Calculated properties

We ran r2SCAN meta-GGA on the hexagonal Zr2Fe3Si(11-20) surface (space group P6_3/mmc) and found that its work function is 4.05 eV.

When hexagonal ZrRu6P4 (space group P-6m2) is calculated with r2SCAN meta-GGA, the density is 9.08 g/cm³, the energy above competing phases is 13 meV/atom, the cohesive energy is 5.96 eV/atom and the states at Fermi level is 0.36 per eV per atom.

When cubic Zr3W3N (space group Fd-3m) is calculated with r²SCAN, from the Fermi surface, the mean plasma frequency is 2.32 eV.

We ran G₀W₀@r²SCAN on TiSCl (space group Pmmn) and found that its narrowing of the bands at the Fermi level by G0W0 from r2SCAN is 2 %, its occupied bandwidth by G0W0 from r2SCAN is 0.91 eV and its quasiparticle weight Z at the Fermi level by G0W0 from r2SCAN is 0.551.

When monoclinic YCu2Te3 (space group C2/m) is calculated with r2SCAN meta-GGA, the shear modulus is 13 GPa and the Young's modulus is 35 GPa.

When cubic Ca6RuO8 (space group Fm-3m) is calculated with HSE06 hybrid DFT, the highest vibration at Γ, without the longitudinal shift, in HSE06 is 577 cm⁻¹, the strength of the strongest infrared line in HSE06 is 4013 km/mol per formula unit, the strength per volume of all the infrared lines in HSE06 is 48.07 km/mol per Å³, the share of the strongest infrared line in the strength of all, in HSE06 is 40 % and the frequency of the strongest infrared line in HSE06 is 341 cm⁻¹.

We ran phonons at Γ and the response to a field (r²SCAN) on YSc2N3 (space group P-3m1) and found that its static permittivity, as AMSET was given it is 59.2 and its polar phonon's effective energy is 75 meV.

We ran r2SCAN meta-GGA on tetragonal Zr3Tc2In (space group P4/mmm) and found that its density is 8.41 g/cm³, its energy above competing phases is -14 meV/atom, its cohesive energy is 5.79 eV/atom and its states at Fermi level is 0.56 per eV per atom.